Computed values

V_Ga + H near the Al₂O₃/In₀.₅Ga₀.₅As(001) interface with As termination, 5.4 Å into the In0.5Ga0.5As from interface 1, the upper As-terminated (001) face of In0.5Ga0.5As against Al2O3 | r2SCAN (remark: one site in one model; this method missed its lab check) | As-H bond length (charge state 0): 1.530 Å | harmonic As-H stretch wavenumber (charge state 0): 1970 cm-1 | anharmonic As-H stretch wavenumber (charge state 0): 1806 cm-1 | harmonic As-D stretch wavenumber (charge state 0): 1403 cm-1 | anharmonic As-D stretch wavenumber (charge state 0): 1322 cm-1